DFT-r2SCAN predicts that the (110) surface of BaAgAsTe3 [P21/m] (7.8 Å film) has an electron affinity of 3.30 eV. TM predicts that a substitutional yttrium impurity at the strontium site (YSr) (next to 10 Ca and 2 Sr) in Ca<sub>5</sub>Sr<sub>3</sub> [Cmmm] (8.33% Y) has a density of states within about 0.4 eV of the Fermi energy of 1.276 states/eV per atom. DFT-PBEsol gives C<sub>3</sub>Cr<sub>2</sub>Ta<sub>2</sub> [C2/m] a lattice parameter a of 10.29 Å, a lattice constant b of 3.001 Å, a lattice parameter c of 5.117 Å, a ρ of 11.18 g/cm3, a ⟨d<sub>NN</sub>⟩ of 2.011 Å and a conventional unit cell angle β of 109.2 deg. DFT-PBEsol gives AgMg<sub>2</sub>Sc<sub>3</sub> [P4/mmm] an atomic volume of 21.4 Å3/atom. rVV10 predicts that a neutral native tantalum interstitial (Ta<sub>i</sub>) in NiTaTe<sub>2</sub> [Pmna] (32-atom cell) has a density of states within about 0.4 eV of the Fermi energy of 0.510 states/eV per atom. DFT-r2SCAN predicts that a neutral vacant sulfur site (VS) in Be<sub>2</sub>Hg<sub>2</sub>STe<sub>3</sub> [Pmm2] (32-atom cell) has a max. displacement of host atoms of 0.853 Å. DFT-r2SCAN predicts that Ni<sub>2</sub>VZn [P4/mmm] has a lattice parameter a of 2.565 Å and a lattice parameter c of 7.040 Å. r²SCAN+rVV10 gives NiTi<sub>2</sub>W [Fm-3m] a density of states within about 0.4 eV of the Fermi energy of 0.603 states/eV per atom. DFT-r2SCAN predicts that a neutral vacant germanium site (VGe) (site 8 of 10) in Ge<sub>10</sub>SiSn<sub>5</sub> [P3m1] (48-atom cell, from the pure elements) has a formation energy of 1.57 eV. DFT-PBEsol predicts that a substitutional molybdenum impurity at the lanthanum site (MoLa) in lanthanum orthotantalate [Cmc2<sub>1</sub>] (1 in 4) has a lattice parameter a of 3.838 Å, a lattice constant b of 14.97 Å, a lattice parameter c of 5.475 Å, a mean distance between the dopant and its 9 nearest neighbours of 2.573 Å and a relative change in volume per atom of -2.886 %. revTPSS predicts that Al<sub>2</sub>As<sub>2</sub>In<sub>2</sub>NP [Pmm2] (remark: doubtful: it includes the strain energy of another functional's geometry) has an E<sub>form</sub> of -0.23 eV/atom. DFT-r2SCAN gives Na substituting for Ag in AgGeTaO5 [C2/c] (1 in 4) a lattice parameter a of 6.906 Å, a lattice constant b of 8.976 Å, a lattice parameter c of 7.456 Å, a mean distance between the dopant and its 7 nearest neighbours of 2.530 Å and a relative change in volume per atom of -0.526 %. MS-PBEl gives a substitutional boron impurity at the carbon site (BC) in γ-molybdenum monocarbide [P-6m2] (1 in 18) (remark: doubtful: it includes the strain energy of another functional's geometry) a substitution energy of 0.60 eV. DFT-HSE06 gives a neutral platinum-on-scandium antisite defect (PtSc) in PPt<sub>5</sub>Sc [P4/mmm] (28-atom cell) a density of states within about 0.4 eV of the Fermi energy of 0.306 states/eV per atom. DFT (LDA) predicts that a Pd<sub>2</sub>RhSn<sub>3</sub>Y<sub>3</sub>(10-10) slab [P-62m] (13.0 Å film) has a density of states within about 0.2 eV of the Fermi energy of 0.554 states/eV per atom. HISS gives Co<sub>2</sub>Cu<sub>3</sub>PdSn<sub>2</sub> [Fmmm] (remark: doubtful) a total magnetic moment per atom of 0.45 μB per atom. DFT-HSE06 gives a substitutional nickel impurity at the cobalt site (NiCo) in Al<sub>6</sub>CoRh<sub>2</sub>Ru<sub>3</sub> [Cmmm] (1 in 4) a density of states within about 0.4 eV of the Fermi energy of 0.268 states/eV per atom. DFT-PBEsol gives the (0001) surface of Fe2Ga3 [P-3m1] (14.6 Å film) a WF of 4.54 eV. PET-OMat-S (machine-learned potential) gives BaBi<sub>2</sub>Li<sub>2</sub>Sr [P-3m1] a c<sub>44</sub> of 22.39 GPa, a VRH Poisson's ratio of 0.209, a longitudinal wave velocity of the polycrystalline aggregate of 3.009 km/s, a speed of sound (shear waves, polycrystal) of 1.825 km/s and an elastic-constant Debye temperature T<sub>D</sub> of 189.4 K. DFT-r2SCAN predicts that the (111) surface of Rh3Ni [Pm-3m] (6.4 Å film) has a total magnetic moment per atom of 0.70 μB per atom. DFT-r2SCAN gives Bi<sub>2</sub>Hf<sub>3</sub>VZr<sub>3</sub> [P31m] a density of states within about 0.4 eV of the Fermi energy of 0.756 states/eV per atom. PET-MAD-S 1.6 (machine-learned potential) gives a neutral Sn vacancy in TiRh2Sn [I4/mmm] (32-atom cell, from the pure elements) a formation energy of 2.21 eV. DFT-r2SCAN gives a substitutional tin impurity at the indium site (SnIn) (site 1 of 2) in AlAs<sub>6</sub>GaIn<sub>4</sub> [C222] (1 in 8) (remark: doubtful) a substitution energy of 1.22 eV. DFT-r2SCAN predicts that the (010) surface of Pd6Cu5Ge [Cmmm] (18.9 Å film) has a ⟨d<sub>NN</sub>⟩ of 2.550 Å, a slab thickness between the outermost nuclei of 17.18 Å and a min. internuclear distance of 2.495 Å. DFT-PBEsol gives Sn substituting for Zn in ZnAl2O4 spinel [Fd-3m] (1 in 8) a calculated widest DOS gap near the Fermi level E<sub>F</sub> of 2.500 eV and a calculated HOMO-LUMO gap of 1.579 eV. HSEsol gives a (110)-oriented film of IrMo (about 10 Å thick ({100} on the underlying cubic axes)) a calculated VBM–CBM gap of 0.00 eV. PET-OMat-S (machine-learned potential) predicts that a neutral Zn-on-N antisite in Sc3ZnN [Imma] (30-atom cell, from the pure elements) has a formation energy of 7.55 eV. DFT-HSE06 gives the (010) surface of Mg5CdS6 [C2/m] (16.6 Å film) an ionisation energy of 5.49 eV. SCAN gives Li4TeSeO8 [P2221] an energy relative to the composition-weighted average of Li<sub>2</sub>TeO<sub>4</sub> and Li<sub>2</sub>SeO<sub>4</sub> in their P4122 forms of 7.034 meV/atom. RS-DDH gives a neutral vacant aluminum site (VAl) in AlCu<sub>2</sub>InS<sub>2</sub>Se<sub>2</sub> [C2] (32-atom cell) (remark: doubtful: a hybrid seldom loses a moment, so this one has probably kept a false state from its start) a calculated widest DOS gap near the Fermi level E<sub>F</sub> of 1.168 eV, a calculated HOMO-LUMO gap of 0.000 eV, a total spin moment per cell of 0.000 Bohr magnetons and a largest local magnetic moment (spin contribution) of 0.000 Bohr magnetons. DFT-PBEsol gives a Hg<sub>5</sub>SeTe<sub>4</sub>(100) slab [I-4] (10.2 Å film) a surface formation energy of 0.27 J m⁻². r²SCAN+D3(BJ)-ATM predicts that a neutral vacant silver site (VAg) in AgCaInY [F-43m] (32-atom cell) has a density of states within about 0.4 eV of the Fermi energy of 0.510 states/eV per atom.